DFT (PBEsol) run on AlGaScN3 in I4mm, pressure: 10 GPa finished: lowest optical phonon at the zone centre (negative if imaginary) = 159.5 cm⁻¹, mean lattice thermal conductivity at 300 K = 11.04 W/(m K), lattice thermal conductivity across the c axis at 300 K = 12.47 W/(m K), lattice thermal conductivity along the c axis at 300 K = 8.178 W/(m K), mean lattice thermal conductivity at 300 K with a single isotope of each element = 11.07 W/(m K)
DFT (PBEsol) run on In2AuPd in P4/mmm finished: lowest optical phonon at the zone centre (negative if imaginary) = 59.11 cm⁻¹
CHGNet 0.3.0 (machine-learned potential) run on VAlO4 in F-43m, biaxial ε∥ = +1%, (001) plane finished: lowest optical phonon at the zone centre (negative if imaginary) = -96.29 cm⁻¹
DFT (PBEsol) run on SnPd5 in R32 finished: lowest optical phonon at the zone centre (negative if imaginary) = 75.64 cm⁻¹